Computed values

hydroxylated monoclinic HfO2(-111), with 2.3 terminal OH and 2.3 bridging OH per nm², reaction O-[C3H9Si]* + MoO2Cl2 → O-MoOCl2(O[C3H9Si])* at a full inhibitor layer of (dimethylamino)trimethylsilane (bound by SiMe3(NMe2) + H* → SiC3H9* + C2H7N; 3.1 per nm²), less one molecule per cell,, 1.31 nm² cell, gas at 10 Pa by transition-state theory on ωB97M-V//r2SCAN+rVV10 (remark: not checked against measurements; a higher saddle may lie on the way; the reference layer relaxed to a lower form; with estimated vibrations) → Arrhenius activation energy of the reaction from the adsorbed state at 400 °C 1.07 eV, log10 of the surface reaction rate constant relative to the adsorbed state, k in s⁻¹, T = 400 °C 5.2, log10(k_−1/s⁻¹) for the reverse step at 400 °C 6.6, log10 of the forward turnover frequency in s⁻¹ at 400 °C, neglecting the reverse reaction 4.1
bare TiN(100), reaction Ru(EtCp)2 → C14H17Ru* + H* (by C-H scission, on the surface's metal atoms; Ru(EtCp)2 = bis(ethylcyclopentadienyl)ruthenium) at a full inhibitor layer of butanoic acid (bound by nPrCOOH → C4H7O2* + ½ H2; 5.6 per nm²), 1.78 nm² cell, gas at 10 Pa by transition-state theory on optB88-vdW//r2SCAN+rVV10 (remark: not checked against measurements; from a constrained structure, not a true saddle; with estimated vibrations) → Arrhenius activation energy of the reaction from the adsorbed state at 250 °C 4.58 eV, log10 of the surface reaction rate constant relative to the adsorbed state, k in s⁻¹, T = 250 °C -30.7, base-10 logarithm of the reactive sticking coefficient, 250 °C -42.3
methylated amorphous SiO2 with 2.8 Si-CH3/nm² and 1.4 OH/nm² (model of SiOCH), reaction C4H11O3Si* + H2 → Si(nBu)(OH)3 + H* at a full inhibitor layer of butyltrihydroxysilane (bound by Si(nBu)(OH)3 → SiC4H11O3* + H*; 2.8 per nm²), at a gas pressure of 10 Pa, in a 1.45 nm² simulation cell by transition-state theory on ωB97M-V//r2SCAN+rVV10 (remark: r2SCAN+rVV10 missed its lab check on layers' densities and losses; one patch of a glass that a learned potential made; the slab may have a lower form) → Arrhenius activation energy of the reaction from the adsorbed state at 250 °C 2.68 eV, log10 of the surface reaction rate constant relative to the adsorbed state, k in s⁻¹, T = 250 °C -15.8, log10(k_−1/s⁻¹) for the reverse step at 250 °C 0.9, E_A (Arrhenius) for volatile product desorption at 250 °C 0.88 eV, log10(k_des/s⁻¹) of the gaseous product at 250 °C 10.1, base-10 logarithm of the reactive sticking coefficient, 250 °C -28.0
clean Ru(0001), reaction Hf(NMe2)4 → Hf(NMe2)3* + NMe2* (Hf(NMe2)4 = tetrakis(dimethylamido)hafnium) at a full inhibitor layer of butylsilane (bound by SiH3(nBu) → SiC4H10* + H2; 6.3 per nm²), at a gas pressure of 10 Pa, in a 1.57 nm² simulation cell by transition-state theory on rev-vdW-DF2//r2SCAN+rVV10 (remark: not checked against measurements; a surface atom is drawn up, over an unknown barrier; from a constrained structure, not a true saddle; its electronic state is in doubt; the inhibitors move aside, over an unknown barrier; the reference layer relaxed to a lower form; with estimated vibrations) → Arrhenius activation energy of the reaction from the adsorbed state at 250 °C 6.96 eV, log10 of the surface reaction rate constant relative to the adsorbed state, k in s⁻¹, T = 250 °C -58.4, base-10 logarithm of the reactive sticking coefficient, 250 °C -73.0
bare Cu(111), reaction [C2H2N3]* + Ru(tmm)(CO)3 → [C2H2N3]Ru(tmm)(CO)2* + CO (Ru(tmm)(CO)3 = tricarbonyl(trimethylenemethane)ruthenium) at a full inhibitor layer of 1,2,4-triazole (bound by triazole → C2H2N3* + ½ H2; 5.4 per nm²), 1.48 nm² cell, gas at 10 Pa by transition-state theory on r2SCAN+rVV10 (remark: not checked against measurements; an unconfirmed saddle; with estimated vibrations) → Arrhenius activation energy of the reaction from the adsorbed state at 250 °C 1.31 eV, log10 of the frequency factor for reaction of the adsorbed molecule in s⁻¹ at 250 °C 12.6, log10 of the surface reaction rate constant relative to the adsorbed state, k in s⁻¹, T = 250 °C -0.1, log10(k_−1/s⁻¹) for the reverse step at 250 °C 5.9, base-10 logarithm of the reactive sticking coefficient, 250 °C -14.3
clean W(110), reaction Mo(NMe2)4 → C8H23MoN4* + H* (by C-H scission; Mo(NMe2)4 = tetrakis(dimethylamido)molybdenum) at a full inhibitor layer of aniline (bound by aniline → C6H6N* + ½ H2; 2.7 per nm²), less one molecule per cell,, at a gas pressure of 10 Pa, in a 1.48 nm² simulation cell by transition-state theory on optB88-vdW//r2SCAN+rVV10 (remark: not checked against measurements; an unconfirmed saddle; its electronic state is in doubt; with estimated vibrations) → Arrhenius activation energy of the reaction from the adsorbed state at 250 °C 0.61 eV, log10 of the surface reaction rate constant relative to the adsorbed state, k in s⁻¹, T = 250 °C 2.7